Calculated properties

MnFe$_{5}$P (space group P4/mmm, #123); GGA-PBEsol (remark: doubtful; without LO-TO splitting); highest zone-center phonon 423 cm⁻¹
Cu2NiSiO4 (space group P2/m); GGA-PBEsol (remark: without LO-TO splitting); highest zone-center phonon 770 cm⁻¹
NiGe (nickel monogermanide) (space group P2$_{1}$3, #198); GGA-PBEsol (remark: without LO-TO splitting); highest zone-center phonon 246 cm⁻¹
InGa$_{6}$P$_{7}$ (space group R3m, #160), (0001) in-plane biaxial strain of -2%; MACE-MPA-0 (machine-learned potential) (remark: without LO-TO splitting); highest zone-center phonon 372 cm⁻¹
La$_{2}$NiZn (space group Amm2, #38), (001) in-plane biaxial strain of +1.5%; HSE (remark: without LO-TO splitting); highest zone-center phonon 169 cm⁻¹
MgAl2Se4 (space group I422); GGA-PBEsol (remark: without LO-TO splitting); highest zone-center phonon 412 cm⁻¹
Ge3Sn3C2 (space group Pmm2); r²SCAN (remark: without LO-TO splitting); highest zone-center phonon 703 cm⁻¹
SrYAgS$_{2}$Se (space group Cmcm, #63); CAM-B3LYP (remark: without LO-TO splitting); highest zone-center phonon 283 cm⁻¹
HfTe (space group Pnma, #62); r²SCAN (remark: without LO-TO splitting); highest zone-center phonon 175 cm⁻¹
ScYN2 (space group Pmmn); GGA-PBEsol (remark: without LO-TO splitting); highest zone-center phonon 576 cm⁻¹
CsMg$_{4}$PAs$_{2}$ (space group P4/mmm, #123); MACE-MPA-0 (machine-learned potential) (remark: without LO-TO splitting); highest zone-center phonon 278 cm⁻¹
CaBi$_{2}$O$_{6}$ (space group P-31m, #162), (0001) in-plane biaxial strain of -0.5%; BLYP+D3(BJ) (remark: doubtful: it relaxed to a cell whose proportions differ from the given one's by over 8%; without LO-TO splitting); highest zone-center phonon 535 cm⁻¹